Calculated properties

When a recoiling O atom in hafnium dioxide (monoclinic baddeleyite, a < b < c, β = 99°, PKA coordinated by 3 Hf, 192-atom supercell at 0 K, recoil direction about 3° from [001] and 69° from the direction to a bonded neighbor, impact parameter 1.0 Å to the O atom 2.6 Å ahead, single trajectory at a PKA energy of 24.8 eV) is calculated with r2SCAN molecular dynamics (remark: may be off, as a trajectory didn't conserve energy well), the distance of the struck atom from its site (at 311.49 fs) is 4.15 Å, the distance of the struck atom from its site (at 468.99 fs) is 4.79 Å and the distance of the struck atom from its site (at 701.48 fs) is 4.58 Å.